Simulation summary

When the reaction Ti(N(CH3)2)3(Cp)* + H* → Ti(N(CH3)2)3* + CpH* on Si/Ti-terminated C54-TiSi2(131) (axes a < b < c) is calculated with harmonic transition-state theory on optB88-vdW//rev-vdW-DF2 (remark: the same calculation in rev-vdW-DF2 missed its lab check on barriers; only an estimate, as no saddle converged), the log10 of the backward rate constant in site⁻¹ s⁻¹ at 300 °C and unit coverages is -5.2.